First-principles data

## PuCeK2O4 (P2/m)
r2SCAN+U results
site moments (Ce): 0.94 μB
site moments (Pu): 4.40 μB

## PtCuPSe2 (Cmc21)
DFT (r2SCAN) results
elastic constant (C44): 23.4 GPa
elastic constant (C55): 47.4 GPa
elastic constant (C66): 47.5 GPa